Computed values

Calculations on PbO2 [I4/m, #87] with DFT (r2SCAN) yield a Vzz(Pb) of 16.4 ×10²¹ V/m² and a (Vxx − Vyy)/Vzz at the Pb site of 0.50.